periodically repeated stack of (100)-oriented TiO2 and GeO2 layers on a common anatase lattice, period of 2 + 1 cation planes, relaxed to zero stress / LDA (remark: not checked against measurements) / energy relative to 0.667 anatase TiO2 + 0.333 rutile GeO2: 114.2 meV per formula unit